Calculated properties

PBEsol gives a neutral germanium vacancy in niobium digermanide [P3₂12, trigonal] (supercell size: 27 atoms) a mean radial displacement of the defect's first coordination shell (positive outward) of -0.032 Å and a maximum host-atom displacement Δr_max of 0.168 Å. PBEsol predicts that a neutral tungsten vacancy (site 3 of 3) in zirconium tungsten nitride (ZrWN₂) [P3, trigonal] (supercell size: 36 atoms) has a mean radial displacement of the defect's first coordination shell (positive outward) of 0.064 Å and a maximum host-atom displacement Δr_max of 0.143 Å. LDA predicts that a neutral selenium-on-germanium antisite (next to 6 Te) in SnGe₂SeTe₂ [P3m1, trigonal] (supercell size: 24 atoms) has a mean radial displacement of the defect's first coordination shell (positive outward) of 0.049 Å and a maximum host-atom displacement Δr_max of 0.182 Å. PBE predicts that a neutral Ag vacancy (site 3 of 3) in Ag3Sb [Pmm2] (32-atom cell) has a mean radial displacement of the defect's first coordination shell (positive outward) of -0.018 Å and a maximum host-atom displacement Δr_max of 0.165 Å. r2SCAN predicts that a neutral molybdenum vacancy (3-fold site) in hafnium molybdenum nitride (HfMoN₂) [P3, trigonal] (supercell size: 36 atoms) has a mean radial displacement of the defect's first coordination shell (positive outward) of 0.049 Å and a maximum host-atom displacement Δr_max of 0.074 Å. r2SCAN gives a neutral titanium vacancy (site 3 of 3) in hafnium tungsten titanium carbide (HfW₂Ti₅C₈) [C2/m, monoclinic] (supercell size: 32 atoms) a mean radial displacement of the defect's first coordination shell (positive outward) of 0.099 Å and a maximum host-atom displacement Δr_max of 0.116 Å. PBEsol gives a neutral germanium vacancy in cesium hexachlorogermanate [Fm3̄m, cubic] (supercell size: 36 atoms) a mean radial displacement of the defect's first coordination shell (positive outward) of -0.049 Å and a maximum host-atom displacement Δr_max of 0.715 Å. rev-vdW-DF2 predicts that a neutral tellurium vacancy in Ni₂SbTe₂ [P6₃/mmc, hexagonal] (supercell size: 30 atoms) has a mean radial displacement of the defect's first coordination shell (positive outward) of 0.085 Å and a maximum host-atom displacement Δr_max of 0.085 Å.